Computed values

DFT (r2SCAN) run on Au2Y2Zn3 in C2/m finished: mean Bader basin volume (Y) = 15.8 Å³, mean Bader basin volume (Au) = 27.3 Å³, mean Bader basin volume (Zn) = 16.9 Å³